ordered Mo1.5W1.5Al4 (Amm2, orthorhombic) / MS-PBEl (remark: doubtful: it includes the strain energy of another functional's geometry) / energy of mixing from W3Al4 and Mo3Al4 in the I4/mmm structure -0.930 meV/atom